First-principles data

DFT (PBEsol) run on Co2Fe5Ni in Pm, no. 6, V_Ni (q = 0) center, 32-atom simulation cell finished: density of states within about 0.4 eV of the Fermi level = 1.036 states/eV per atom, spin polarisation near the Fermi level = -37.82 %, net spin moment of the cell = 66.37 μB, largest spin moment on one atom = 2.620 μB
hybrid DFT (HSE06) run on imiterite (Ag2HgS2), (010) surface plane, 11.8 Å thick finished: surface energy = 0.4 J/m2